When a sheet of Hf₂ZrSnSe₄Te₃S is calculated with MACE-MPA-0 (machine-learned potential) (remark: doubtful: the cell and its end members may not have kept one structure), the E_mix (reference: Hf₂Zr₂Se₄Te₃S and Hf₂Sn₂Se₄Te₃S sheets of the same type) is 1.144 meV/atom.